{"formula": "CuAg2AsS4", "sg": "C2", "xc": "PET-MAD-S 1.6 (machine-learned potential)", "enthalpy of mixing ΔH_mix from the I-42m end members Cu3AsS4 and Ag3AsS4 [meV per atom]": -3.719}